Computed values

Si (Fd-3m), interstitial Cr at the Frank partial of interstitial type, Burgers vector 1/3⟨111⟩, line along ⟨110⟩, fault plane (111), core structure: 5/7 ring, with every atom fourfold, one defect per 15.4 Å of line by r2SCAN meta-GGA => nearest-neighbor distance of Cr in bulk, q = +1 2.47 Å, Löwdin partial charge of Cr in the bulk for the +1 charge state 0.72 e, m_Hirshfeld(Cr) in the bulk, q = +1 3.52 μ_B